DFT results

At the PBEsol on HSE06 geometries level, Se replacing O (SeO) in corundum (alumina) (charge +1, spin 1/2, about C2 symmetry, nucleus: O with 4 Al at 1.83 to 1.98 Å, 2.92 Å from the atom with the most spin, mean of 2 alike) (remark: this charge is never the stable one) shows an isotropic part of the ¹⁷O hyperfine tensor of -2.51 MHz, a ¹⁷O dipolar hyperfine coupling T (A∥ = a_iso + 2T) of -2.32 MHz, a ¹⁷O nuclear quadrupole coupling e²Qq/h of -2.40 MHz and a spin density integrated over the atom's Voronoi cell of 0.014 electrons.

At the r2SCAN on HSE06 geometries level, a Ti–H defect pair (Ti_Hf–H_i) in hafnium oxide (Pca21) (charge 0, spin 1/2, about C1 symmetry, nucleus: O with 1 Ti at 2.08 Å and 3 Hf at 2.12 to 2.22 Å, 2.08 Å from the atom with the most spin) (remark: the electron may be partly the host's own; in a test radical the isotropic part was over 25% off the all-electron value) shows an isotropic part of the ¹⁷O hyperfine tensor of 0.75 MHz and a ¹⁷O dipolar hyperfine coupling T (A∥ = a_iso + 2T) of -2.47 MHz.

At the r2SCAN on HSE06 geometries level, Ga on Hf's site next to Ti on Hf's site in HfZrO4 (Pc) (polar orthorhombic phase, Hf and Zr in alternate (001) planes, charge 0, spin 1/2, about C1 symmetry, nucleus: O with 1 Ti at 1.85 Å and 1 Zr at 2.18 Å, with the most spin) (remark: a lower, rearranged state exists; in a test radical the isotropic part was over 25% off the all-electron value) shows an isotropic part of the ¹⁷O hyperfine tensor of -73.6 MHz and a ¹⁷O dipolar hyperfine coupling T (A∥ = a_iso + 2T) of -76.9 MHz.

At the r2SCAN on HSE06 geometries level, a Hf–Si defect pair (HfZr–SiZr) in monoclinic zirconia (P21/c) (charge -1, spin 1/2, about C1 symmetry, nucleus: O with 1 Si at 1.69 Å and 2 Zr at 2.15 Å, 1.69 Å from the atom with the most spin) (remark: in a test radical the isotropic part was over 25% off the all-electron value) shows an isotropic part of the ¹⁷O hyperfine tensor of -32.2 MHz and a ¹⁷O dipolar hyperfine coupling T (A∥ = a_iso + 2T) of -7.94 MHz.

According to PBEsol on HSE06 geometries, a N–N defect pair (NO–NO) in magnesium oxide (charge +2, spin 1, about D2h symmetry, nucleus: O with 6 Mg at 1.91 to 2.17 Å, 3.17 Å from the atom with the most spin, mean of 4 alike) has an isotropic part of the ¹⁷O hyperfine tensor of -1.19 MHz, a ¹⁷O dipolar hyperfine coupling T (A∥ = a_iso + 2T) of -0.95 MHz, a ¹⁷O nuclear quadrupole coupling e²Qq/h of -0.60 MHz and a spin density integrated over the atom's Voronoi cell of 0.010 electrons.

According to r2SCAN on HSE06 geometries, a Si–Ti defect pair (SiGa–TiGa) in β-gallium oxide (C2/m) (charge +1, spin 1/2, on the Ga site with 4 O at a mean 1.84 Å and the Ga site with 6 O at a mean 2.00 Å, about Cs symmetry, nucleus: O with 1 Si at 1.65 Å and 1 Ti at 2.08 Å, 2.08 Å from the atom with the most spin) (remark: in a test radical the isotropic part was over 25% off the all-electron value) has an isotropic part of the ¹⁷O hyperfine tensor of 2.01 MHz and a ¹⁷O dipolar hyperfine coupling T (A∥ = a_iso + 2T) of -0.25 MHz.

At the DD-PBE0 on HSE06 geometries level, a Ga–Zn defect pair (GaIn–ZnIn) in bixbyite indium oxide (Ia-3) (charge 0, spin 1/2, on the In site with 6 O at a mean 2.18 Å and the In site with 6 O at a mean 2.19 Å, about C1 symmetry, nucleus: O with 1 Ga at 2.12 Å and 2 In at 2.21 to 2.31 Å, with the most spin) (remark: a lower, rearranged state exists) shows an isotropic part of the ¹⁷O hyperfine tensor of -47.0 MHz, a ¹⁷O dipolar hyperfine coupling T (A∥ = a_iso + 2T) of -124 MHz, a ¹⁷O nuclear quadrupole coupling e²Qq/h of -13.2 MHz and a spin density integrated over the atom's Voronoi cell of 0.837 electrons.

According to PBEsol on HSE06 geometries, Cu on Hf's site in HfSiO4 (I41/amd) (charge 0, spin 3/2, about Cs symmetry, nucleus: O with 1 Si at 1.62 Å, 1 Cu at 2.18 Å and 1 Hf at 2.21 Å, 2.18 Å from the atom with the most spin, mean of 2 alike) (remark: a lower, rearranged state exists; the ground state is unsure) has an isotropic part of the ¹⁷O hyperfine tensor of -17.3 MHz, a ¹⁷O dipolar hyperfine coupling T (A∥ = a_iso + 2T) of -4.14 MHz, a ¹⁷O nuclear quadrupole coupling e²Qq/h of 3.56 MHz and a spin density integrated over the atom's Voronoi cell of 0.099 electrons.